DFT (r2SCAN) run on CaZn₄Si₃ (P4/mmm), neutral missing Ca atom (v_Ca), 32-atom cell, from the pure elements finished: formation energy = 2.5 eV
DFT (r2SCAN) run on CdZn₂S₃ (Cm), In incorporated on the Cd sublattice (In_Cd) (site 2 of 2), 1 in 6 (remark: doubtful: the moment doesn't fit the electron count, so bands are partly filled on this k-mesh) finished: theoretical widest gap near the Fermi level = 1.744 eV, theoretical gap between filled and empty levels = 0.000 eV
DFT (LDA) run on MgYScAl(1 1 0) slab (F4̄3m), 7.5 Å film (remark: doubtful: it includes the strain energy of another functional's geometry) finished: surface energy = 1.4 J/m2
HSE12 run on Mg₂MnSe₃(1 0 0) slab (Imm2), 8.4 Å film (remark: not the ground state) finished: electron affinity = 3.1 eV
rVV10 run on Sn4GeS4Se6 (Cm), sheet, 2 layers (remark: doubtful) finished: mean electron effective mass = 0.37 m_e
PBEsol+D3 run on Cd2HgS3 (Cmc21), (100) surface, 6.2 Å film finished: ionization energy = 5.9 eV
SG4 run on Ni₆SiS₂(1 0 0) slab (I4mm), 6.9 Å film (remark: doubtful: it includes the strain energy of another functional's geometry) finished: surface energy = 1.4 J/m2
DFT (r2SCAN) run on ZrMnPt₂(1 0 0) slab (I4̄m2), 5.9 Å film finished: theoretical band gap = 0.0 eV
MACE-MPA-0 (machine-learned potential) run on BaAu₂GaAl (P4/nmm) finished: elastic constant C44 = 16.10 GPa, Poisson's ratio (Hill average) = 0.349, longitudinal speed of sound in a polycrystal = 3.072 km/s, transverse speed of sound in a polycrystal = 1.478 km/s, elastic Debye temperature = 172.6 K
HISS run on ZrNbCN (Pmm2) finished: density of states within about 0.4 eV of the Fermi level = 0.240 states/eV per atom
r2SCAN+SOC run on Ti₃PtC₂ (P6₃/mmc), neutral missing Pt atom (v_Pt), 48-atom cell, from the pure elements finished: formation energy = 2.3 eV
hybrid DFT (HSE06) run on Pd3AgSe6 (R3), Te substituting for Se (site 1 of 2), 1 in 24 (remark: doubtful) finished: density of states within about 0.4 eV of the Fermi level = 0.334 states/eV per atom
DFT (LDA) run on MgAl₂GeN₄ (I4̄2m) finished: theoretical smallest direct gap = 3.523 eV
DFT (r2SCAN) run on Fe2Co (I4/mmm), neutral Co vacancy, 27-atom cell finished: density of states within about 0.4 eV of the Fermi level = 0.394 states/eV per atom, spin polarisation near the Fermi level = -34.41 %, net spin moment of the cell = 65.51 μB, largest spin moment on one atom = 3.037 μB
vdW-DF-C09 run on Mg₂Cd₄TeSe₅ (P1) finished: theoretical band gap = 1.1 eV
vdW-DF2 run on SnSi₃As₄S₄ (P1) finished: hole mass (harmonic mean over directions) = 1.266 m_e
r2SCAN+SOC run on Au₄Ag₂Sn₃ (C2/m) (remark: doubtful: it includes the strain energy of another functional's geometry) finished: formation energy = 0.0 eV/atom
DFT (PBEsol) run on Hf3TiW4As8 (Cm) finished: formation energy = -0.5 eV/atom
DFT (r2SCAN) run on TiAgAuGa (P4/nmm) finished: formation energy = -0.2 eV/atom
DFT (PBEsol) run on CaMg8Rh4 (I4/mmm), Pd substituting for Rh, 6.25% Pd (remark: doubtful: the average over energy may be far from the value at the Fermi level itself, and can even change the other way) finished: density of states within about 0.4 eV of the Fermi level = 0.511 states/eV per atom
PBEsol+SOC run on UPS(1 0 0) slab (P4/nmm), 9.3 Å film (remark: doubtful) finished: surface energy = 1.5 J/m2
hybrid DFT (HSE06) run on Mg3Hf2 (R-3m), (11-20) surface, 7.9 Å film finished: work function = 3.4 eV
vdW-DF-cx run on Ba₂PN₃(1 1 0) slab (Cmcm), 16.4 Å film finished: theoretical smallest direct gap = 0.710 eV
DFT (r2SCAN) run on Mg₂Au (Pnma), neutral Mg-on-Au antisite defect (Mg_Au), 24-atom cell finished: density of states within about 0.4 eV of the Fermi level = 0.323 states/eV per atom
DFT (r2SCAN) run on CaIrGaAl(0 0 1) slab (C2/m), 7.1 Å film finished: density of states within about 0.2 eV of the Fermi level = 0.507 states/eV per atom
revTPSS run on BSe (Fmm2), nanosheet, 1 layer (remark: doubtful: it includes the strain energy of another functional's geometry) finished: formation energy = -0.1 eV/atom
DFT (LDA) run on Li4CuNCl2 (Immm) finished: formation energy = -1.3 eV/atom
DFT (PBEsol) run on Cs₂BaThS₄ (P2/m) finished: shear modulus (Hill average) = 19.09 GPa, Young's modulus (Hill average) = 48.72 GPa, Poisson's ratio (Hill average) = 0.276
HISS run on CoPt₂Ni₃(0 1 0) slab (Cm), 6.6 Å film finished: theoretical band gap = 0.0 eV
HLE17 run on PtSe₂Br₂ (C2/m) (remark: doubtful) finished: hole mass (harmonic mean over directions) = 0.560 m_e
AM05 run on Mg₃Pb₄S₃Se₄ (Cm), Sb incorporated on the Se sublattice (Sb_Se) (site 4 of 4), 1 in 12 finished: theoretical widest gap near the Fermi level = 0.284 eV, theoretical gap between filled and empty levels = 0.000 eV
HSE12s run on ScAg₂InO₄(101̄0) slab (P3̄m1), 11.2 Å film finished: theoretical smallest direct gap = 2.826 eV